DFT results

Cs2KSb2 [C2/c] by HSE06 → calculated minimum direct energy gap 0.41 eV